{"formula": "chalcopyrite As₂BeGe(110) surface", "xc": "DFT (r2SCAN)", "remark": "on (110), next to As and Ge", "r2SCAN dissociative adsorption energy of H₂ (adjacent fragments) [eV]": -1.04}
{"formula": "Mg₇Tm(001) surface", "sg": "I4/mmm, No. 139", "xc": "DFT (r2SCAN)", "remark": "on the first side of (001), next to Mg", "r2SCAN dissociative adsorption energy of H₂ (adjacent fragments) [eV]": -0.11}